Simulation summary

compound	case	method	remark	log₁₀ K_bind (25 °C)	standard molar Gibbs energy of reaction at 25 °C [kJ mol⁻¹]
reaction [Cu(H2O)4]⁺ + C5H5N ⇌ [Cu(C5H5N)(H2O)2]⁺ + 2 H2O in water	ligand, in any protonation state: pyridine	ωB97M-V/SMD//B3LYP-D4 with no outer waters	this method missed its lab check; the method's mean absolute error on like measurements is 8.1 log units	5.4	-31.1